DFT results

PET-OMAD-S (machine-learned potential) gives Zr3Ti3Sn2 (Pm) a bulk modulus of 106 GPa.
MS-PBEl gives a neutral Mn vacancy in Hf$_{2}$CrMn$_{3}$ (R$\bar{3}$m) (24-atom cell, μ$_{i}$ = μ$_{i}$(pure element)) (remark: doubtful: it includes the strain energy of another functional's geometry) a formation energy of 2.99 eV.